First-principles data

1. CaGe2 (space group P-3m1): r²SCAN+SOC (remark: The undoped crystal's own electrons and holes change the coefficient by 10 μV/K or more up to 10²⁰ per cm³ at 300 K, up to 10²⁰ at 600 K and up to 10²⁰ at 900 K, and the second set's often at heavier doping and lower temperature too. Those values, of which some even have their sign reversed, hang on the overlap, and on giving electrons and holes the same relaxation time. r2SCAN can close a real gap. HSE06 gives these bands no gap) undoped Seebeck coefficient (a, 300 K) -37 μV/K, undoped Seebeck coefficient (a, 600 K) -64 μV/K, undoped Seebeck coefficient (a, 900 K) -81 μV/K
2. double perovskite strontium magnesium tungstate (space group I4/m, no. 87), holes in the valence band: r²SCAN+SOC highest power factor over relaxation time (300 K) 30 ×10¹⁰ W/(m K² s), highest power factor over relaxation time (600 K) 54 ×10¹⁰ W/(m K² s), highest power factor over relaxation time (900 K) 64 ×10¹⁰ W/(m K² s)
3. Cd$_2$TeSe (space group P-4m2, no. 115): r²SCAN+SOC (remark: The undoped crystal's own electrons and holes change the coefficient by 10 μV/K or more up to 10¹⁸ per cm³ at 900 K, and the second set's often at heavier doping and lower temperature too. Those values hang on the gap, and on giving electrons and holes the same relaxation time. r2SCAN usually makes a gap too narrow. HSE06 gives these bands a gap of 1.11 eV) undoped conductivity over relaxation time (a, 600 K) 0.0019 ×10¹⁸ per Ω m s, undoped conductivity over relaxation time (a, 900 K) 0.042 ×10¹⁸ per Ω m s, undoped conductivity over relaxation time (c, 600 K) 0.0019 ×10¹⁸ per Ω m s, undoped conductivity over relaxation time (c, 900 K) 0.042 ×10¹⁸ per Ω m s
4. BaSnS$_3$ (space group Pnma, no. 62): r²SCAN+rVV10 (remark: without LO-TO splitting) highest zone-center phonon frequency 333 cm⁻¹
5. hafnium(IV) selenite (space group P2$_1$/c, no. 14): DFT (r2SCAN) (remark: without LO-TO splitting) highest zone-center phonon frequency 937 cm⁻¹
6. MgMn$_2$GaO$_6$ (space group P1, no. 1), 600 K: r²SCAN+U frequency below which heat is carried in 100 nm grains (50%) 106 cm-1, frequency below which heat is carried in 100 nm grains (90%) 279 cm-1
7. K$_4$BaV$_2$S$_8$ (space group Ibam, no. 72): r²SCAN+rVV10 (remark: without LO-TO splitting) highest zone-center phonon frequency 520 cm⁻¹
8. RbCr5Se8 (space group C2/m): DFT (r2SCAN) mean phonon frequency (Rb) 58 cm-1, mean phonon frequency (Cr) 217 cm-1, mean phonon frequency (Se) 152 cm-1